Calculated properties

r2SCAN gives an O atom (bonded to 2 In and 2 Ga; 2.87 Å from the defect) at an O vacancy holding one H (charge -1; as H on metal; the missing O was bonded to 2 Ga and 1 Zn; nearest metals Zn at 1.6 Å, Ga at 1.8 Å, Ga at 1.9 Å, Zn at 3.2 Å and In at 3.3 Å) in amorphous InGaZnO4 (remark: not checked against measurements; a learned potential made the glass; it may ionize in a larger cell; metals trap two of the electrons, and in HSE06 such forms are almost never as stable as charge +1; without the cell's charged background, about 0.2 eV higher per unit of positive charge; with the core hole its sign may differ) an initial-state O 1s binding-energy shift (relative to its element's mean in the defect-free film) of 0.59 eV and an initial-state O 1s binding-energy shift (relative to the same atom without the defect) of 0.06 eV.